tetragonal Li2CdSiTe4 in I-4, +4.5% [100]/[001] shear strain; PW91 (remark: doubtful); electron band mass 0.60 m₀
YSc2N3 in P2/m; SCAN (remark: doubtful); electron band mass 0.23 m₀
monoclinic HgZn7SeTe7 in Pm, uniaxial strain ε = -2% along [001]; DFT (PBE); electron band mass 0.08 m₀
Pb4Al2TaNbO12 in I4/mmm; DFT (PBEsol) (remark: doubtful); electron band mass 0.41 m₀
orthorhombic AuAlTi2O6 in Pmm2, under 15 GPa pressure; LDA+U (remark: doubtful); electron band mass 1.78 m₀
trigonal W2S3Se in P3m1; GFN1-xTB (tight binding); electron band mass 0.60 m₀
trigonal InScNP in P3m1; DFT (PBE); electron band mass 0.93 m₀
TlYS2 in R-3m; r2SCAN meta-GGA; electron band mass 1.02 m₀
AlBN2 in P3m1; DFT-LDA; electron band mass 0.49 m₀
trigonal ZrSn3S4Se4 in P3m1, (0001) in-plane biaxial strain of +2.4%; PBE+D3(BJ); electron band mass 0.52 m₀
tetragonal Ge2ZrTiO6 in P4mm; WC; electron band mass 0.44 m₀
trigonal SrAl2HfO6 in P-3m1; DFT-LDA; electron band mass 1.35 m₀